learned potential, on a structure that it relaxed and DFT didn't gives the (130) surface of YPdCu in Cmcm an E_ads(C) from an ML potential on its own relaxed geometry without DFT relaxation of 2.915 eV, a CH₃ adsorption energy from a machine learning potential (structure relaxed with that potential, not DFT) of 0.41 eV and a MLIP-predicted ΔE_C* − ΔE_CH₃* on a structure relaxed with the MLIP only of 2.51 eV.